formula  case  functional  result
gaseous ReOF5⁺  doublet, cation of: pentafluorooxorhenium  ωB97X-D3(BJ)  R_Re–O 1.628 Å; smallest rhenium–fluorine internuclear separation (central atom to ligand) 1.796 Å; longest centre–ligand distance r$_{max}$(Re–F) 2.582 Å; smallest ∠(F–Re–F) 76 °; widest angle at rhenium between two Re–F bonds 155 °; min ∠F-Re-O 102 °
gaseous ReO2Br⁻  doublet, anion of: bromodioxorhenium  ωB97X-D3(BJ)  r(Re-O) (center to ligand) 1.711 Å; R_Re–Br 2.446 Å; angle Br-Re-O 118 °; oxygen–rhenium–oxygen angle 124 °
gaseous ReO3Me  name: methyltrioxorhenium  ωB97X-D3(BJ)  r(Re-O) (center to ligand) 1.692 Å; R_Re–C 2.077 Å; min ∠C-Re-O 105 °; max. bond angle C-Re-O 106 °; oxygen–rhenium–oxygen angle 113 °
gaseous ReO2  name: rhenium dioxide  ωB97X-D3(BJ)  r(Re-O) (center to ligand) 1.701 Å; oxygen–rhenium–oxygen angle 132 °
gaseous Re(OMe)⁻  sextet, anion of: methoxorhenium  ωB97X-D3(BJ)  R_Re–O 2.045 Å
gaseous ReO3F  -  PBE0-D3(BJ)  Re-O internuclear separation (center-ligand) 1.683 Å; Re-F internuclear separation (center-ligand) 1.833 Å; intrinsic atomic orbital charge on the central Re 2.17 e; q(Re) of the central atom from Bader analysis 2.99 e